Computed values

Ge2MoCrTe6, sheet by rVV10 -> electron affinity χ 4.93 eV